Relaxed structures from a DFT study of MeSH adsorbed on Si(111), with one H on each top Si atom

They can include metastable forms and reference structures, such as a clean host or a free molecule. Learned potentials proposed many of the starting structures, and made any amorphous part.

A slab (CH22SSi54), relaxed in r2SCAN+rVV10 with the first 27 atoms held:
78
Lattice="11.531 0 0 -5.7655 9.9862 0 0 0 31" pbc="T T F"
H 1.922 1.11 5
H 5.766 1.11 5
H 9.609 1.11 5
H 0 4.438 5
H 3.844 4.438 5
H 7.687 4.438 5
H -1.922 7.767 5
H 1.922 7.767 5
H 5.766 7.767 5
Si 1.922 1.11 6.496
Si 5.766 1.11 6.496
Si 9.609 1.11 6.496
Si 0 4.438 6.496
Si 3.844 4.438 6.496
Si 7.687 4.438 6.496
Si -1.922 7.767 6.496
Si 1.922 7.767 6.496
Si 5.766 7.767 6.496
Si 0 0 7.28
Si 3.844 0 7.28
Si 7.687 0 7.28
Si -1.922 3.329 7.28
Si 1.922 3.329 7.28
Si 5.766 3.329 7.28
Si -3.844 6.657 7.28
Si 0 6.657 7.28
Si 3.844 6.657 7.28
Si 0.002 0 9.63
Si 3.842 0 9.63
Si 7.688 -0.001 9.623
Si -1.921 3.329 9.629
Si 1.922 3.329 9.629
Si 5.766 3.331 9.629
Si 0 6.655 9.629
Si 3.846 6.655 9.63
Si 7.686 6.657 9.632
Si 0.001 2.219 10.415
Si 3.845 2.219 10.415
Si 7.688 2.217 10.408
Si -1.922 5.547 10.42
Si 1.923 5.547 10.417
Si 5.767 5.547 10.427
Si -3.843 8.875 10.424
Si 0.002 8.876 10.408
Si 3.843 8.876 10.407
Si 0 2.219 12.767
Si 3.847 2.221 12.767
Si 7.689 2.216 12.755
Si -1.923 5.544 12.774
Si 1.925 5.547 12.769
Si 5.77 5.548 12.784
Si -3.846 8.876 12.78
Si 0.005 8.878 12.755
Si 3.844 8.877 12.754
Si 1.925 1.114 13.529
Si 5.769 1.108 13.523
Si 9.609 1.106 13.523
Si 0.003 4.438 13.53
Si 3.846 4.438 13.536
Si 7.69 4.425 13.535
Si -1.912 7.768 13.521
Si 1.925 7.769 13.523
Si 5.756 7.771 13.536
H 1.925 1.126 15.025
H 5.773 1.103 15.019
H 9.605 1.103 15.019
H 0.003 4.437 15.027
H 3.839 4.432 15.032
H 7.7 4.38 15.026
H -1.869 7.786 15.016
H 1.924 7.775 15.019
H 5.716 7.793 15.027
H -3.741 8.809 16.287
H -2.728 6.365 16.667
S 7.568 6.554 17.158
C -3.888 8.36 17.269
H -4.854 8.68 17.655
H -3.108 8.685 17.954

A slab (CH22SSi54), relaxed in r2SCAN+rVV10 with the first 27 atoms held:
78
Lattice="11.531 0 0 -5.7655 9.9862 0 0 0 31" pbc="T T F"
H 1.922 1.11 5
H 5.766 1.11 5
H 9.609 1.11 5
H 0 4.438 5
H 3.844 4.438 5
H 7.687 4.438 5
H -1.922 7.767 5
H 1.922 7.767 5
H 5.766 7.767 5
Si 1.922 1.11 6.496
Si 5.766 1.11 6.496
Si 9.609 1.11 6.496
Si 0 4.438 6.496
Si 3.844 4.438 6.496
Si 7.687 4.438 6.496
Si -1.922 7.767 6.496
Si 1.922 7.767 6.496
Si 5.766 7.767 6.496
Si 0 0 7.28
Si 3.844 0 7.28
Si 7.687 0 7.28
Si -1.922 3.329 7.28
Si 1.922 3.329 7.28
Si 5.766 3.329 7.28
Si -3.844 6.657 7.28
Si 0 6.657 7.28
Si 3.844 6.657 7.28
Si 0 0 9.629
Si 3.844 0.001 9.629
Si 7.688 0.002 9.629
Si 1.922 3.327 9.629
Si 5.767 3.328 9.632
Si 9.607 3.326 9.63
Si 0 6.657 9.623
Si 3.846 6.657 9.63
Si 7.686 6.657 9.63
Si 0 2.218 10.417
Si 3.846 2.219 10.42
Si 7.687 2.218 10.427
Si -1.92 5.547 10.408
Si 1.921 5.548 10.407
Si 5.766 5.546 10.424
Si -3.843 8.876 10.415
Si 0.001 8.874 10.408
Si 3.844 8.877 10.415
Si -0.001 2.218 12.768
Si 3.847 2.215 12.774
Si 7.686 2.219 12.783
Si -1.921 5.548 12.755
Si 1.918 5.549 12.755
Si 5.77 5.547 12.78
Si -3.842 8.876 12.767
Si 0 8.873 12.755
Si 3.842 8.878 12.767
Si 1.922 1.109 13.531
Si 5.766 1.096 13.533
Si 9.61 1.109 13.536
Si 0 4.44 13.523
Si 3.836 4.441 13.521
Si 7.698 4.441 13.536
Si -1.919 7.764 13.523
Si 1.921 7.765 13.523
Si 5.766 7.771 13.529
H 5.76 1.049 15.025
H 1.922 1.108 15.027
H 9.617 1.103 15.031
H 0.002 4.446 15.019
H 3.792 4.46 15.016
H 7.734 4.46 15.028
H -1.915 7.761 15.019
H 1.917 7.761 15.019
H 5.766 7.784 15.026
H 5.742 5.474 16.28
H 4.715 3.012 16.527
S 5.879 3.216 17.165
C 5.76 5.021 17.27
H 4.888 5.328 17.842
H 6.657 5.353 17.789

A slab (CH22SSi54), relaxed in r2SCAN+rVV10 with the first 27 atoms held:
78
Lattice="11.531 0 0 -5.7655 9.9862 0 0 0 31" pbc="T T F"
H 1.922 1.11 5
H 5.766 1.11 5
H 9.609 1.11 5
H 0 4.438 5
H 3.844 4.438 5
H 7.687 4.438 5
H -1.922 7.767 5
H 1.922 7.767 5
H 5.766 7.767 5
Si 1.922 1.11 6.496
Si 5.766 1.11 6.496
Si 9.609 1.11 6.496
Si 0 4.438 6.496
Si 3.844 4.438 6.496
Si 7.687 4.438 6.496
Si -1.922 7.767 6.496
Si 1.922 7.767 6.496
Si 5.766 7.767 6.496
Si 0 0 7.28
Si 3.844 0 7.28
Si 7.687 0 7.28
Si -1.922 3.329 7.28
Si 1.922 3.329 7.28
Si 5.766 3.329 7.28
Si -3.844 6.657 7.28
Si 0 6.657 7.28
Si 3.844 6.657 7.28
Si 3.844 0 9.621
Si -1.922 3.328 9.629
Si 1.921 3.331 9.63
Si 5.767 3.331 9.629
Si 0.002 6.655 9.63
Si 3.844 6.658 9.633
Si 7.687 6.656 9.629
Si 1.925 9.985 9.63
Si 5.763 9.985 9.63
Si 0.001 2.218 10.415
Si 3.845 2.217 10.404
Si 7.688 2.218 10.416
Si -1.921 5.547 10.415
Si 1.924 5.548 10.429
Si 5.766 5.549 10.423
Si -3.841 8.877 10.406
Si -0.001 8.877 10.404
Si 3.845 8.874 10.429
Si 3.845 2.216 12.75
Si -0.002 8.877 12.749
Si 0 2.216 12.766
Si 7.689 2.217 12.768
Si -1.922 5.548 12.766
Si 1.923 5.549 12.787
Si 5.767 5.551 12.778
Si -3.841 8.877 12.753
Si 3.846 8.872 12.787
Si 1.927 1.108 13.52
Si 5.764 1.107 13.519
Si 9.611 1.109 13.535
Si -0.003 4.434 13.53
Si 3.849 4.426 13.527
Si 7.689 4.436 13.531
Si -1.92 7.77 13.519
Si 1.911 7.775 13.534
Si 5.779 7.771 13.538
H 1.934 1.107 15.016
H 5.756 1.102 15.015
H 9.612 1.119 15.031
H -0.019 4.427 15.026
H 3.863 4.364 15.019
H 7.694 4.435 15.027
H -1.917 7.776 15.016
H 1.853 7.809 15.024
H 5.835 7.794 15.029
H 2.14 5.075 16.418
H 4.674 5.708 17.041
S 3.809 6.735 17.011
C 2.295 5.768 17.244
H 1.477 6.486 17.257
H 2.308 5.232 18.191

A slab (CH22SSi54), relaxed in r2SCAN+rVV10 with the first 27 atoms held:
78
Lattice="11.531 0 0 -5.7655 9.9862 0 0 0 31" pbc="T T F"
H 1.922 1.11 5
H 5.766 1.11 5
H 9.609 1.11 5
H 0 4.438 5
H 3.844 4.438 5
H 7.687 4.438 5
H -1.922 7.767 5
H 1.922 7.767 5
H 5.766 7.767 5
Si 1.922 1.11 6.496
Si 5.766 1.11 6.496
Si 9.609 1.11 6.496
Si 0 4.438 6.496
Si 3.844 4.438 6.496
Si 7.687 4.438 6.496
Si -1.922 7.767 6.496
Si 1.922 7.767 6.496
Si 5.766 7.767 6.496
Si 0 0 7.28
Si 3.844 0 7.28
Si 7.687 0 7.28
Si -1.922 3.329 7.28
Si 1.922 3.329 7.28
Si 5.766 3.329 7.28
Si -3.844 6.657 7.28
Si 0 6.657 7.28
Si 3.844 6.657 7.28
Si 0 -0.001 9.628
Si 3.844 0 9.628
Si 7.687 0.005 9.632
Si 1.923 3.329 9.627
Si 5.769 3.327 9.632
Si 9.605 3.327 9.631
Si -3.844 6.657 9.628
Si 0.001 6.657 9.627
Si 3.844 6.657 9.628
Si 0.001 2.22 10.409
Si 3.845 2.22 10.412
Si 7.688 2.219 10.44
Si -1.92 5.548 10.411
Si 1.923 5.547 10.415
Si 5.766 5.547 10.414
Si -3.843 8.876 10.415
Si 0.002 8.875 10.412
Si 3.843 8.876 10.413
Si 0.004 2.22 12.758
Si 3.844 2.219 12.761
Si 7.685 2.222 12.804
Si -1.921 5.549 12.759
Si 1.925 5.544 12.766
Si 5.767 5.548 12.764
Si -3.843 8.876 12.767
Si 0 8.876 12.761
Si 3.845 8.874 12.763
Si 1.924 1.11 13.525
Si 5.755 1.103 13.535
Si 9.621 1.106 13.525
Si -0.001 4.438 13.524
Si 3.848 4.436 13.529
Si 7.69 4.452 13.539
Si -1.919 7.766 13.525
Si 1.922 7.764 13.522
Si 5.766 7.766 13.527
H 1.922 1.114 15.021
H 5.709 1.081 15.026
H 9.673 1.089 15.02
H -0.004 4.434 15.02
H 3.847 4.434 15.025
H 7.696 4.502 15.031
H -1.915 7.764 15.021
H 1.921 7.759 15.019
H 5.763 7.767 15.023
H 7.935 0.013 16.29
H 8.881 2.439 16.91
C 7.611 0.445 17.237
S 7.574 2.254 17.152
H 6.587 0.13 17.43
H 8.247 0.097 18.048
